{"compound": "benitoite-type BaTiSi₃O₉", "method": "r2SCAN meta-GGA", "mean on site force constant (Ba) [N/m]": 72, "mean on site force constant (Ti) [N/m]": 376, "mean on site force constant (Si) [N/m]": 739, "mean on site force constant (O) [N/m]": 329}
{"compound": "Mg₂MnSnO₆", "space_group": "R3", "method": "r2SCAN+U", "mean on site force constant (Mg) [N/m]": 182, "mean on site force constant (Mn) [N/m]": 429, "mean on site force constant (Sn) [N/m]": 417, "mean on site force constant (O) [N/m]": 225}
{"compound": "C₄H₅FO₂", "space_group": "P2₁/c", "method": "r2SCAN+rVV10", "mean on site force constant (C) [N/m]": 829, "mean on site force constant (H) [N/m]": 234, "mean on site force constant (O) [N/m]": 524, "mean on site force constant (F) [N/m]": 212}
{"compound": "RbS3", "space_group": "P-1", "method": "r2SCAN+rVV10", "mean on site force constant (Rb) [N/m]": 29, "mean on site force constant (S) [N/m]": 159}
{"compound": "CaMg₂(PO₄)₂", "space_group": "P3̄", "method": "r2SCAN meta-GGA", "mean on site force constant (Ca) [N/m]": 115, "mean on site force constant (Mg) [N/m]": 214, "mean on site force constant (P) [N/m]": 1051, "mean on site force constant (O) [N/m]": 352}
{"compound": "Hg₂CdTe₂Se", "space_group": "Cmc2₁", "method": "r2SCAN+rVV10", "mean on site force constant (Hg) [N/m]": 63, "mean on site force constant (Cd) [N/m]": 79, "mean on site force constant (Te) [N/m]": 104, "mean on site force constant (Se) [N/m]": 108}
{"compound": "YSc(AsO₄)₂", "space_group": "I4̄m2", "method": "r2SCAN meta-GGA", "mean on site force constant (Y) [N/m]": 271, "mean on site force constant (Sc) [N/m]": 168, "mean on site force constant (As) [N/m]": 799, "mean on site force constant (O) [N/m]": 272}
{"compound": "As₂S₅", "space_group": "C2/c", "method": "r2SCAN+rVV10", "mean on site force constant (As) [N/m]": 174, "mean on site force constant (S) [N/m]": 135}
{"compound": "ordered Mg₀.₅Cd₀.₅S", "space_group": "P3m1", "method": "r2SCAN meta-GGA", "mean on site force constant (Mg) [N/m]": 104, "mean on site force constant (Cd) [N/m]": 101, "mean on site force constant (S) [N/m]": 125}
{"compound": "Ba₂HfOS₃", "space_group": "Immm", "method": "r2SCAN meta-GGA", "mean on site force constant (Ba) [N/m]": 73, "mean on site force constant (Hf) [N/m]": 219, "mean on site force constant (O) [N/m]": 130, "mean on site force constant (S) [N/m]": 103}
{"compound": "CaZn₂P₂", "space_group": "P3̄m1", "method": "r2SCAN meta-GGA", "mean on site force constant (Ca) [N/m]": 79, "mean on site force constant (Zn) [N/m]": 85, "mean on site force constant (P) [N/m]": 141}
{"compound": "Lu₂Ru₂O₇", "space_group": "Fd3̄m", "method": "r2SCAN meta-GGA", "mean on site force constant (Lu) [N/m]": 180, "mean on site force constant (Ru) [N/m]": 464, "mean on site force constant (O) [N/m]": 210}